Compound	Space group	System	Method	Remark	Result
VFe2Pt9	P4/mmm	neutral V-on-Pt antisite (site 1 of 4), 48-atom cell, from the pure elements	PBEsol	doubtful	E_form -0.73 eV
LaY₂LuO₆	R3, rhombohedral	Zr at the Y position (ZrY) (site 1 of 2), 1 of 6 replaced	MVS	-	total spin moment ms of the cell 1.017 μ_B; largest local spin magnetic moment μ_spin 0.281 μ_B
BaPtSi3	I4mm	neutral Si vacancy (5-fold site), 25-atom cell	PBEsol	-	D(E) averaged from about 0.4 eV below to about 0.4 eV above EF 0.334 states/eV per atom
Sc3IrO7	C2221	neutral Sc-on-Ir antisite, 44-atom cell	HSE12s	not the ground state	total spin moment ms of the cell 8 μ_B; largest local spin magnetic moment μ_spin 1.402 μ_B
BaAgCrTe₃	P2₁/m, monoclinic	Na at the Ba position (NaBa), 1 of 4 replaced	HSE06	doubtful: the moment doesn't fit the electron count, so bands are partly filled on this k-mesh	calculated largest spacing between adjacent energy levels near the Fermi level 0.256 eV; calculated energy of the lowest unoccupied state relative to the highest occupied state 0.000 eV; total spin moment ms of the cell 11.5 μ_B; largest local spin magnetic moment μ_spin 3.448 μ_B
In3Te2	-	(11-20) film, about 9 Å thick, with Ga for the outermost In	PBEsol	-	WF 4.39 eV
(010) GaAlNSb surface	Cc, monoclinic	11.2 Å thick film	LDA (VWN)	doubtful: it includes the strain energy of another functional's geometry	surface energy per unit area 0.75 J/m2
Rb₂PdF₂Cl₂	Cmmm, orthorhombic	neutral Pd self-interstitial (Pdᵢ), supercell size: 28 atoms	HSE06	doubtful: the run may have ended in a false, metastable or unconverged electronic or spin state	calculated largest spacing between adjacent energy levels near the Fermi level 0.577 eV; calculated energy of the lowest unoccupied state relative to the highest occupied state 0.000 eV; total spin moment ms of the cell 2 μ_B; largest local spin magnetic moment μ_spin 0.703 μ_B
Cs₂NaVI₆	P3̄m1, trigonal	neutral I vacancy (Vac_I), supercell size: 30 atoms	HSE06	-	total spin moment ms of the cell 7 μ_B; largest local spin magnetic moment μ_spin 2.713 μ_B
In₂Ga₄As₅Sb	C2, monoclinic	P at the As position (PAs) (site 1 of 3), 1 of 10 replaced	HSE06	-	calculated largest spacing between adjacent energy levels near the Fermi level 0.820 eV; calculated energy of the lowest unoccupied state relative to the highest occupied state 0.820 eV
YZr5N6	C2/m	-	LDA	doubtful: it includes the strain energy of another functional's geometry	ΔEf -2.24 eV/atom
WMoIr₃Co₃	P6̄m2, hexagonal	neutral Ir vacancy (VIr), supercell size: 24 atoms	OFR2	doubtful	total spin moment ms of the cell 5.108 μ_B
V3W3N4	P4mm	-	PBEsol	-	D(E) averaged from about 0.4 eV below to about 0.4 eV above EF 0.493 states/eV per atom
RuWO5	Pmma	(110) surface, 4.0 Å film	r2SCAN	-	surface energy per unit area 1.45 J/m2
(001) BaMg₂Au surface	Cmcm, orthorhombic	16.8 Å thick film	LDA	-	D(E) averaged from about 0.2 eV below to about 0.2 eV above EF 0.604 states/eV per atom
YCo3O6	C2/m	Ir substituting for Co (site 1 of 2), 1 in 9	r2SCAN	-	energy of substitution 2.41 eV